Computed values

NbSe4Te4W3 (space group P3m1); r²SCAN+rVV10; computed band gap: 0.00 eV
ordered In0.5Ga0.25Al0.25P (space group P3m1), P3m1-type order, 40% pairs of dissimilar atoms; GGA-PBE; volume: 23.6 Å³/atom
Ga3AlN4 (space group P-43m), +1.6% biaxial strain in the (001) plane, other dimensions held; GGA-PBEsol; energy relative to the unstrained cell: 7.090 meV/atom; mean in-plane stress, positive in tension: 6.346 GPa
Cu2FeSiTe4 (space group Fmm2), +1.6% biaxial strain parallel to (001), zero out-of-plane strain; GGA-PBEsol; largest spin moment on one atom: 2.849 μB; energy relative to the unstrained cell: 4.779 meV/atom; mean in-plane stress, positive in tension: 1.929 GPa
LiNa2O4Sb (space group P-6m2), +1% biaxial strain parallel to (0001), zero out-of-plane strain; GGA-PBE; computed band gap: 0.00 eV
Cu2Fe2InMn (space group Cmc2_1); GGA-PBE; volume: 14.0 Å³/atom
LaLuO6Y2 (space group Pm), under +2.25% shear between [001] and [010]; GGA-PBEsol (remark: doubtful); hole mass (harmonic mean over directions): 1.081 m_e
Al12CrFe (space group Amm2); GGA-PBE; lattice constant a: 8.852 Å; lattice constant b: 7.544 Å; lattice constant c: 6.475 Å
Cu3Au-type NiPt3; optB88-vdW (remark: doubtful); mean Fermi velocity: 2.818 10⁵ m/s
CaCo4O8 (space group R-3m), +2% [0001] uniaxial strain, lateral dimensions fixed; GGA-PBEsol (remark: doubtful: the average over energy may be far from the value at the Fermi level itself, and can even change the other way); spin polarisation near the Fermi level: -62.49 %
B3C5Cs (space group Amm2); SevenNet-l3i5 (machine-learned potential); bulk modulus: 89 GPa
LaLiO7Sb2 (space group I-4m2), -4.5% (001) biaxial strain; SCAN; computed smallest direct gap: 1.432 eV
ordered Na3CrO4Br0.5Cl0.5 (space group P4mm); PET-OMat-S (machine-learned potential); lowest optical phonon at the zone centre (negative if imaginary): 32.89 cm⁻¹
SiGe (space group Pnma), +3% uniaxial strain along [010], other dimensions held; Tersoff (force field); energy relative to the unstrained cell: 9.508 meV/atom; uniaxial stress, positive in tension: 4.735 GPa
BN, sheet; GGA-PBEsol; ionization energy: 5.89 eV
Fe2HfO6Sr (space group R32); PET-OMat-S (machine-learned potential) (remark: without LO-TO splitting); top optical phonon: 700 cm-1